unsupported 8-cation-layer (011) slab cleaved from ferroelectric o-HfO2 (Pca21), [001] polar axis, added O coverage of 1 per 37 Å² on each face, bound as peroxide by r2SCAN+rVV10 (remark: not checked against measurements; it may have no barrier to the lower form; only metastable) → fraction of the bulk polar displacement present at the slab centre, along the bulk polar direction 44 %, magnitude of the in-plane cation–anion polar displacement at the film center 0.142 angstrom, cation off-centring towards the positive face, measured relative to the anions at the film centre 0.057 angstrom
a-SiO2 with 4.1 surface OH sites per nm², band of the torsion of OH bonded to Si (one mode per cell) at the reacting site before the step O-H* + SiMe3(NMe2) → O-SiMe2(NMe2)* + CH4, cell area 1.5 nm² by rev-vdW-DF2 (remark: not checked against measurements; one small patch, and a learned potential made the glass; less sure, as it couples to atoms that were held) → surface-normal component of the infrared intensity per cell 18 km/mol
CHNH* dissociation into CH* and NH* on Mo(111) by RPBE//rev-vdW-DF2 (remark: not checked against measurements) → ΔE of reaction with adsorbates at infinite separation -0.79 eV
a-InGaZnO4 cooled at a rate of 270 × 10¹² K/s, O atom (bonded to 2 In and 1 Ga; 2.65 Å from the defect) at interstitial H (charge -1; as a hydroxyl; nearest metals Zn at 2.4 Å, Ga at 2.4 Å, Ga at 2.5 Å, In at 2.7 Å and Zn at 2.7 Å) by r2SCAN meta-GGA (remark: such values missed their lab check; a learned potential made the glass; the structure isn't a minimum in HSE06; it may ionize in a larger cell; metals trap two of the electrons, and in HSE06 such forms are almost never as stable as charge +1) → NQCC C_Q for ¹⁷O 3.90 MHz, EFG asymmetry parameter η 0.35
HfZrO4 [P21], Au on Zr's site, an ordered alloy, with the pure elements as reservoirs by rev-vdW-DF2 with HSE06 band edges (remark: not checked against measurements) → formation energy ΔE_f with the Fermi level at the center of the bandgap 10.71 eV, thermodynamically stable charge state at E_F = E_VBM + E_g/2 -1 e
Al + Ni system (two neutral atoms in free space), lowest-energy state found, with respect to the isolated atoms by scalar-relativistic MP2 (remark: not checked against measurements) → E_int at R = 0.2 Å 6966.3 eV, E_int at R = 0.25 Å 4444.1 eV, E_int at R = 0.3 Å 2902.9 eV, E_int at R = 0.35 Å 1957.6 eV, E_int at R = 0.4 Å 1366.9 eV, E_int at R = 0.45 Å 980.3 eV
clean Cu(111) surface, Cl atom (bonded to As; one of 2 alike) of intact adsorbed AsCl3, adsorption density 1.14 nm⁻² by r2SCAN+rVV10 (remark: at best metastable, as a reacted form is lower) → Cl-As bond distance 2.21 angstrom, height h above the top non-H atom of the adsorbate-free slab 3.6 angstrom
the gas-phase dissociative electron attachment e⁻ + Ge(OMe)2 → Ge(OMe)⁻ + OCH3 by CCSD(T)//ωB97X-D3(BJ) (remark: not checked against measurements) → 0 K thermochemical limit for the reaction 3.35 eV
RuH2(PF3)2* dissociation into RuH2(PF3)* and PF3* on Ru(0001) by optB88-vdW//rev-vdW-DF2 (remark: this method puts whole depositions too far uphill; a ligand is bound by another atom than usual) → ΔE of reaction with adsorbates at infinite separation 0.05 eV
monoclinic ordered In0.125Al0.875N [Cm], substitutional molybdenum impurity at the indium site, ordered alloy, chemical potentials vs. elemental references: -1.07 eV (Mo), 0 eV (In) by r2SCAN with HSE06 band edges (remark: not checked against measurements) → formation energy in the +2 charge state with the Fermi level at the valence band maximum -2.56 eV, formation energy in the +1 charge state with the Fermi level at the valence band maximum -0.75 eV, formation energy in the 0 charge state with the Fermi level at the valence band maximum 3.02 eV, formation energy in the -1 charge state with the Fermi level at the valence band maximum 7.35 eV, formation energy in the -2 charge state with the Fermi level at the valence band maximum 12.32 eV, formation energy ΔE_f with the Fermi level at the center of the bandgap 1.52 eV
near-interface Ge dangling bond with two O and one Ge back-bonds at GeO2 on Ge(001) (model 2), 1.1 Å into the amorphous GeO2 from interface 1, total charge 0, reaction: Ge• + H2 → Ge-H + H by HSE06 hybrid DFT (remark: one path at one site in one model; not checked against measurements) → E_TS − E_IS 1.27 eV
H2O adsorbed on bare Pt(111), coverage 0.94 per nm², intact by r2SCAN+rVV10 (remark: this method missed its lab check) → adsorbate binding energy E_b (more negative = stronger binding) -0.51 eV